First-principles data

crystal, case, method, remark, result
amorphous GeSe, "reaction Ge-Se + CH3OH → Ge-OCH3 + H-Se of one molecule with one Ge-Se bond, mean over 3 typical bonds", r2SCAN+rVV10, "barely checked against measurements; a learned potential made the glass; probably about 0.2 eV too low, to judge by coupled cluster on molecules; many such bonds gave no path; at some sites a higher saddle may lie on the way", activation energy relative to the molecule's lowest-energy state next to the bond 2.20 eV
amorphous InGaZnO4 of low density (5.24 g/cm³), "H atom (neighbours Ga at 1.64 Å (which has 3 O), Ga at 1.84 Å (3 O); nearest O at 2.65 and 2.74 Å) at an O vacancy holding one H (charge 0; as H on metal; the missing O was bonded to 2 Ga and 1 Zn; nearest metals Ga at 1.8 Å, Ga at 1.8 Å, In at 3.0 Å, Zn at 3.1 Å and Zn at 4.0 Å)", LAK on r2SCAN geometries, a learned potential made the glass; this form is never the stable one in HSE06, spin-up minus spin-down s-electron count in the atomic PAW sphere 0.008 electrons